Calculated properties

r²SCAN gives MnPd₅Al (P4/mmm) a net spin moment of 0.00 μ_B/atom.